Computed values

| crystal | symmetry | system | method | remark | result | observed |
|---|---|---|---|---|---|---|
| trigonal Au3AgIn(11-20) surface | No. 156 | 9.2 Å thick | MACE-MPA-0 (machine-learned potential) | - | surface formation energy 0.56 J/m2 | - |
| orthorhombic Ta2AsP | No. 44 | - | GGA-PBE | doubtful: it includes the strain energy of another functional's geometry | formation energy per atom -0.72 eV atom⁻¹ | - |
| hexagonal VPBr | No. 186 | freestanding sheet, 4 monolayers | r2SCAN+rVV10 | doubtful | vacuum work function 5.46 eV | - |
| monoclinic gadolinium orthoaluminate | No. 12 | - | MACE-MPA-0 (machine-learned potential) | - | polycrystalline shear modulus in the Voigt-Reuss-Hill approximation 61.60 GPa; Hill Young's modulus EH 161.2 GPa; highest Gamma-point phonon wavenumber of the calculated cell 676.8 1/cm; Poisson's ratio (Voigt–Reuss–Hill average) 0.308; polycrystalline longitudinal sound velocity 6.180 km/s; vt (polycrystal) 3.256 km/s | GdAlO3 (perovskite structure, Pnma): longitudinal speed of sound 6.75 km/s (polycrystal); GdAlO3 (perovskite, Pnma): shear modulus 120 GPa (isotropic aggregate), transverse speed of sound 4.02 km/s (isotropic aggregate value) |
| rutile CrO2 | P42/mnm | (100) surface, 6.6 Å film | GGA-PBEsol | - | vacuum work function 6.02 eV | - |
| monoclinic Mn3CoB4 | No. 6 | - | GGA-PBEsol | - | mean atomic volume 7.9 Å3/atom | - |
| trigonal In2GaAlSb4 | No. 156 | In-site Zn (Zn(In)) (site 2 of 2), site fraction 1/8 | PET-MAD-S 1.6 (machine-learned potential) | - | substitution energy 0.19 eV | - |
| trigonal TiPtS4 | No. 164 | Ti-site In (In(Ti)), site fraction 1/4 | GFN1-xTB (tight binding) | doubtful: it relaxed to a cell whose proportions differ from the given one's by over 8% | density of states within about 0.4 eV of the Fermi energy 0.622 states/eV per atom | - |
| tetragonal zirconium titanate | No. 119 | Ti-site Nb (Nb(Ti)), doped at 1 in 5, biaxially strained by -1% in the (001) plane | PET-OMat-S+D3(BJ) (machine-learned potential) | - | substitution energy 1.72 eV | - |
| monoclinic Ru2PtNi(010) surface | No. 12 | 4.0 Å thick | r2SCAN+rVV10 | - | density of states within about 0.2 eV of the Fermi energy 2.015 states/eV per atom | - |
| SnCSi6 | R3m | - | GGA-PBEsol | - | unit cell dimension a 7.461 Å; c lattice constant 9.263 Å; ρ_calc 3.338 g/cm^3; mean NN distance 2.157 Å; shortest interatomic distance d_min 2.000 Å | - |
| monoclinic MgZnO2 | No. 8 | - | rigid-ion Morse (force field) | - | enthalpy of mixing ΔH_mix from the P63mc end members ZnO and MgO -0.874 meV atom⁻¹ | - |
| trigonal CdZn3S2Se2 | No. 156 | - | GGA-PBEsol | - | unit cell dimension a 3.942 Å; c lattice constant 13.13 Å | - |
| rhombohedral SnSi3C4 | No. 160 | - | HSE06@PBE | - | computed largest eigenvalue gap in the neighborhood of the Fermi level 1.405 eV; computed occupied-unoccupied gap 1.405 eV | - |
| trigonal In2PSb(11-20) surface | No. 156 | 4.3 Å thick | LDA | - | surface formation energy 0.45 J/m2 | - |
| hexagonal Si2CGe | No. 186 | C-site P (P(C)), site fraction 1/8 | PBE+D3 | doubtful: it includes the strain energy of another functional's geometry | substitution energy -0.85 eV | - |
| GaBAs2 | R3m | - | HSE03 | - | computed energy band gap 0.75 eV | - |
| rhombohedral LiAgReI6 | No. 146 | - | HSE06@PBE | - | largest single-site spin moment (m_max) 2.090 μ_B | - |
| hexagonal CoAgCu2(11-20) surface | No. 187 | 5.2 Å thick | r²SCAN | doubtful | spin polarization ratio near the Fermi energy -5.21 % | - |
| fluorite-type niobium dihydride | - | H-site F (F(H)), site fraction 1/16 | r²SCAN | - | unit cell dimension a 4.617 Å; average distance from the impurity site to the 4 nearest atoms 2.221 Å; relative change in mean atomic volume 4.856 % | - |
| ScGe2SbS5 | P3m1 | sheet, 1 layer | LDA | doubtful: it includes the strain energy of another functional's geometry | formation energy per atom -0.83 eV atom⁻¹ | - |
| CsAuO | Cmcm | (100) surface, 5.8 Å film | GGA-PBEsol | - | surface formation energy 0.20 J/m2 | - |
| tetragonal Ge2CO2 | No. 119 | freestanding sheet, 2 monolayers | PBE+D3 | - | ionization potential 7.60 eV | - |
| trigonal TiNbAlC | No. 164 | neutral Ti monovacancy (V(Ti)), 32 atoms per supercell | r²SCAN | - | density of states within about 0.4 eV of the Fermi energy 0.486 states/eV per atom | - |